Task: estimate the optPBE-vdW result for tetragonal RhPt$_4$ (I4/m).
Answer: volume 15.5 Å³ per atom

Task: estimate the r2SCAN result for La2Ir4GePb3 (P-4m2).
Answer: volume 22.3 Å³ per atom